PBEsol+U predicts that manganese at the tantalum position in rhombohedral Ba2LaTaO6 in R-3, rhombohedral (1-in-4 replacement) has a computed widest gap in the density of states around E_F of 2.449 eV and a computed gap between the highest occupied and lowest unoccupied levels of 0.000 eV.
HSE gives a (001)-oriented surface of tetragonal Y5AuTe4 in I4/m, tetragonal (12.1 Å thin film) (remark: doubtful: it includes the strain energy of another functional's geometry) a surface energy per unit area of 0.53 J/m².
HSE predicts that triclinic LaPdAuSn2 in P-1, triclinic has an electronic DOS in a window of about ±0.4 eV centered on the Fermi energy of 0.357 states/eV per atom.
r²SCAN gives silicon at the antimony position in tetragonal Mn2Ni9Sb in P4/mmm, tetragonal (1-in-4 replacement) (remark: doubtful) a substitution energy of -1.15 eV.
HSE gives the (110) surface of RbKNaSb in F-43m (14.4 Å film) an electron affinity of 1.59 eV.
HISS gives a 2D sheet of monoclinic Ta2CrS5Se in Cm, monoclinic (1 layer thick) a total magnetic moment per atom of 0.22 μB/atom.
PET-OMat-S (machine-learned potential) gives monoclinic FeCuTi4Si4 in Cm, monoclinic an E_form of -0.63 eV/atom.
HISS+SOC predicts that a (110)-cut slab of Sc3AuAl2 (~10 Å thick, outermost Al replaced by In) has a computed energy band gap of 0.00 eV.
HSE predicts that a neutral missing tantalum atom (next to 1 Co, 4 Mo and 3 Ru) in rhombohedral Ta4Mo2RuCo in R-3m, rhombohedral (32-atom host supercell, chemical potentials taken from the elemental phases) (remark: doubtful: it includes the strain energy of another functional's geometry) has a formation energy of 5.32 eV.
r2SCAN+SOC predicts that monoclinic TiNb2Si3Ge3 in C2, monoclinic has an E_form of -0.43 eV/atom.
r²SCAN predicts that a 2D sheet of MgV2O2F8 has an ionization energy of 10.24 eV.
HSE gives a neutral C interstitial in Hf2TaNbC4 in R-3m (32-atom cell) an electronic DOS in a window of about ±0.4 eV centered on the Fermi energy of 0.216 states/eV per atom.
HISS gives a (11-20)-oriented surface of trigonal CaAg2S2 in P-3m1, trigonal (10.3 Å thin film) an ionization energy of 5.59 eV.
HSE predicts that rhombohedral MgTi3N in R-3m, rhombohedral has an electronic DOS in a window of about ±0.4 eV centered on the Fermi energy of 0.490 states/eV per atom.
r2SCAN+rVV10 predicts that iron at the palladium position in B2 PdAl (1-in-16 replacement) (remark: doubtful) has a substitution energy of 1.34 eV.
r²SCAN gives a (010)-oriented surface of orthorhombic La5NiTe2 in Pbam, orthorhombic (6.3 Å thin film) an electronic DOS in a window of about ±0.2 eV centered on the Fermi energy of 1.204 states/eV per atom.
GGA-PBEsol predicts that monoclinic Zn2SiF8 in C2/m, monoclinic has a computed min. direct gap of 5.101 eV.
r²SCAN gives neutral hydrogen in an interstitial position in cubic Na10SrSn12 in I-43m, cubic (46-atom host supercell, chemical potentials taken from the elemental phases) (remark: doubtful) a formation energy of 0.92 eV.
PBEsol+D3(BJ) gives bismuth at the sulfur position (site 4 of 4) in wurtzite-kesterite Ag2ZnSiS4 (1-in-16 replacement) (remark: doubtful) a computed widest gap in the density of states around E_F of 0.515 eV. As measured, undoped Ag2ZnSiS4 (monoclinic, Pc) has a band gap of 3.28 eV (direct).
r2SCAN+rVV10+SOC predicts that a neutral Si vacancy in LaRh2ZnSi in P4/nmm (30-atom cell, from the pure elements) (remark: doubtful: it includes the strain energy of another functional's geometry) has a formation energy of 3.75 eV.
BEEF-vdW predicts that La substituting for Y (15-fold site) in Y5Sn3 in P63/mcm (1 in 20) has an electronic DOS in a window of about ±0.4 eV centered on the Fermi energy of 0.730 states/eV per atom.
GGA-PBEsol gives bismuth at the sulfur position (next to 1 Co and 3 Ni) in tetragonal FeCoNi4S8 in I-4m2, tetragonal (1-in-16 replacement) an electronic DOS in a window of about ±0.4 eV centered on the Fermi energy of 0.538 states/eV per atom.
HSE gives rhombohedral BaRhCu2 in R-3m, rhombohedral an electronic DOS in a window of about ±0.2 eV centered on the Fermi energy of 0.370 states/eV per atom and a mean carrier speed at the Fermi energy of 6.458 10⁵ m/s.
mBEEF gives a neutral F interstitial in double perovskite Ca2FeOsO6 in P21/c (40-atom cell) (remark: doubtful: the moment doesn't fit the electron count, so bands are partly filled on this k-mesh) a total spin moment per cell of 27.89 Bohr magnetons and a max. atomic spin moment m_s of 4.068 Bohr magnetons.